PET-MAD-S 1.6 (machine-learned potential) gives TaWCo6 [P-6m2] (-1.2% uniaxial strain along [11-20]) a ΔE vs. the undeformed cell of 1.984 meV atom⁻¹ and an axial stress under uniaxial loading (tensile positive) of -4.687 GPa.

DFT-PBE gives Ge1 Hf2 O8 Sn1 [Immm] ((100)-plane biaxial strain: +0.5%) a ΔE vs. the undeformed cell of 0.577 meV atom⁻¹ and a mean in-plane normal stress in the tension-positive convention of 1.549 GPa.

PET-OMat-S (machine-learned potential) predicts that Co3 Ni3 Pd4 [Cm] (ε_[100] = -2.4%, uniaxial) has a ΔE vs. the undeformed cell of 2.341 meV atom⁻¹ and an axial stress under uniaxial loading (tensile positive) of -2.290 GPa.

PET-OMat-S (machine-learned potential) predicts that Ge3 N8 Si1 Sn2 [Pm] (+3% uniaxial deformation along [100], cell otherwise fixed) has a ΔE vs. the undeformed cell of 8.385 meV atom⁻¹ and an axial stress under uniaxial loading (tensile positive) of 6.527 GPa.

RPBE gives As1 Nb2 P1 [Imm2] ((001)-plane biaxial strain: -1%) a ΔE vs. the undeformed cell of 3.513 meV atom⁻¹ and a mean in-plane normal stress in the tension-positive convention of -3.208 GPa.

DFT-PBEsol gives Mo1 Pt1 Si4 Ti2 [Pm] ((001)-plane biaxial strain: +2%) a ΔE vs. the undeformed cell of 1.026 meV atom⁻¹ and a mean in-plane normal stress in the tension-positive convention of 0.521 GPa.

MACE-MPA-0 (machine-learned potential) predicts that S1 Se1 Zn2 [P3m1] (+2.25% (0001) biaxial strain, out-of-plane dimension fixed) has a ΔE vs. the undeformed cell of 9.789 meV atom⁻¹ and a mean in-plane normal stress in the tension-positive convention of 2.996 GPa.

MACE-MPA-0 (machine-learned potential) gives α-KHF₂ [I4/mcm] (ε_[100] = -0.75%, uniaxial) a ΔE vs. the undeformed cell of 0.109 meV atom⁻¹ and an axial stress under uniaxial loading (tensile positive) of -0.321 GPa.

DFT-PBE predicts that C1 N4 Si2 [Aea2] (+3.6% (001) biaxial strain, out-of-plane dimension fixed) has a ΔE vs. the undeformed cell of 46.59 meV atom⁻¹ and a mean in-plane normal stress in the tension-positive convention of 14.54 GPa.

SevenNet-0 (machine-learned potential) gives Al3P2As [P3m1] (+1.6% biaxial strain in the (0001) plane) a ΔE vs. the undeformed cell of 5.363 meV atom⁻¹ and a mean in-plane normal stress in the tension-positive convention of 2.468 GPa.

SevenNet-l3i5 (machine-learned potential) predicts that a nanosheet of As (+3% in-plane uniaxial strain perpendicular to the shortest lattice vector) has a ΔE vs. the undeformed cell of 1.864 meV atom⁻¹ and a σ_2D (uniaxial, tensile positive) of 0.454 N/m.

EAM (force field) predicts that Fe2 Ni5 Pt1 [Pmmm] (-3.6% (100) biaxial strain, out-of-plane dimension fixed) has a ΔE vs. the undeformed cell of 37.88 meV atom⁻¹ and a mean in-plane normal stress in the tension-positive convention of -16.34 GPa.

PET-OMat-S+D3(BJ) (machine-learned potential) predicts that Mo1 S3 Se3 W2 [Cm] ((001)-plane biaxial strain: +1.6%) has a ΔE vs. the undeformed cell of 3.680 meV atom⁻¹ and a mean in-plane normal stress in the tension-positive convention of 1.897 GPa.

DFT-PBEsol predicts that O12 Sr4 Ti3 Zr1 [Pmmm] ((010)-plane biaxial strain: +0.5%) has a ΔE vs. the undeformed cell of 0.568 meV atom⁻¹ and a mean in-plane normal stress in the tension-positive convention of 1.737 GPa.

DFT-PBEsol gives Ge3 Si1 [P3m1] ([0001], [11-20] shear strain component = +2.25%) a ΔE vs. the undeformed cell of 1.343 meV atom⁻¹ and a stress in shear of 0.889 GPa.

EAM (force field) gives B2 NiAl (ε_[111] = +2%, uniaxial) a ΔE vs. the undeformed cell of 3.831 meV atom⁻¹ and an axial stress under uniaxial loading (tensile positive) of 5.264 GPa.

EAM (force field) predicts that Al2 Cu4 Pt1 [R3m] (ε_[0001] = -0.8%, uniaxial) has a ΔE vs. the undeformed cell of 0.379 meV atom⁻¹ and an axial stress under uniaxial loading (tensile positive) of -1.143 GPa.

PET-OMat-S (machine-learned potential) gives HfSnO4 [Cmmm] (+1.6% biaxial strain in the (010) plane) a ΔE vs. the undeformed cell of 10.01 meV atom⁻¹ and a mean in-plane normal stress in the tension-positive convention of 7.613 GPa.

Vashishta (force field) predicts that coesite (SiO₂) ((001)-plane biaxial strain: -1.5%) has a ΔE vs. the undeformed cell of 1.594 meV atom⁻¹ and a mean in-plane normal stress in the tension-positive convention of -1.468 GPa.

PBE+D3(BJ) predicts that BiSb3SeTe5 [Cm] (+1.2% biaxial strain in the (100) plane) has a ΔE vs. the undeformed cell of 1.903 meV atom⁻¹ and a mean in-plane normal stress in the tension-positive convention of 0.818 GPa.

PET-OMAD-S (machine-learned potential) gives HfNbO4 [I41/amd] (+0.75% biaxial strain in the (100) plane) a ΔE vs. the undeformed cell of 2.087 meV atom⁻¹ and a mean in-plane normal stress in the tension-positive convention of 4.295 GPa.

PET-OMAD-S (machine-learned potential) gives wurtzite InAs (-4.5% (0001) biaxial strain, out-of-plane dimension fixed) a ΔE vs. the undeformed cell of 50.82 meV atom⁻¹ and a mean in-plane normal stress in the tension-positive convention of -7.111 GPa.

DFT (LDA) gives S2 Zr1 [P-3m1] (-2.25% (0001) biaxial strain, out-of-plane dimension fixed) (remark: doubtful: it includes the strain energy of another functional's geometry) a ΔE vs. the undeformed cell of 0.109 meV atom⁻¹.

GFN1-xTB (tight binding) predicts that Pb4 Se3 Te1 [Pm-3m] (ε_[111] = -3.6%, uniaxial) has a ΔE vs. the undeformed cell of 5.136 meV atom⁻¹ and an axial stress under uniaxial loading (tensile positive) of -1.606 GPa.

EAM (force field) gives L10 AuAg [P4/mmm] (+3% uniaxial strain along [100], other dimensions held) a ΔE vs. the undeformed cell of 8.572 meV atom⁻¹ and an axial stress under uniaxial loading (tensile positive) of 5.066 GPa.

SevenNet-0 (machine-learned potential) predicts that Al1 Ga2 N3 [P3m1] (+2.4% uniaxial deformation along [0001], cell otherwise fixed) has a ΔE vs. the undeformed cell of 7.255 meV atom⁻¹ and an axial stress under uniaxial loading (tensile positive) of 8.390 GPa.

PET-OMat-S (machine-learned potential) predicts that Au1 In1 Pd1 Pt1 [Pmm2] (+1% (001) biaxial strain, out-of-plane dimension fixed) has a ΔE vs. the undeformed cell of 3.278 meV atom⁻¹ and a mean in-plane normal stress in the tension-positive convention of 2.966 GPa.

SevenNet-l3i5 (machine-learned potential) gives Ba2HgFeS4 [P4/mmm] (+0.5% biaxial strain in the (110) plane) a ΔE vs. the undeformed cell of 0.355 meV atom⁻¹ and a mean in-plane normal stress in the tension-positive convention of 0.381 GPa.

SevenNet-0 (machine-learned potential) gives Ni2Al [P-3m1] (+1.5% uniaxial strain along [11-20]) a ΔE vs. the undeformed cell of 0.468 meV atom⁻¹ and an axial stress under uniaxial loading (tensile positive) of 1.056 GPa.

PET-MAD-S 1.6 (machine-learned potential) gives KYF4 [R-3m] (-1.2% uniaxial strain along [11-20]) a ΔE vs. the undeformed cell of 0.586 meV atom⁻¹ and an axial stress under uniaxial loading (tensile positive) of -1.008 GPa.

DFT-PBEsol gives Al3 As3 In1 N1 [Cm] ((001)-plane biaxial strain: +2%) a ΔE vs. the undeformed cell of 5.267 meV atom⁻¹ and a mean in-plane normal stress in the tension-positive convention of 2.068 GPa.

EAM (force field) gives L11 NiCu (ε_[1-100] = -1.6%, uniaxial) a ΔE vs. the undeformed cell of 1.743 meV atom⁻¹ and an axial stress under uniaxial loading (tensile positive) of -3.025 GPa.